Simulation summary

Compound; Symmetry; Functional; Remark; m_e* [m_0]
Ga3AlP4; Amm2; DFT-PBE; doubtful; 0.43